Computed values

Calculations on BeZnO2 in I-42d, No. 122 with r2SCAN yield a calculated energy band gap of 3.37 eV.
With r2SCAN, we obtain for the (0001) surface of Sr3Ni2H9 in P-3m1 a surface formation energy of 0.52 J m⁻².
With r2SCAN, we obtain for Ga4Fe3 in C2/m, No. 12 a ΔHf of -0.11 eV atom⁻¹.
With optB86b-vdW, we obtain for Cu6BaAs2 in P4/mmm, No. 123 a D_calc of 7.33 g/cm³, a formation energy ΔEcp relative to the most competing phases of 24 meV per atom and a N(EF) of 0.33 per eV per atom.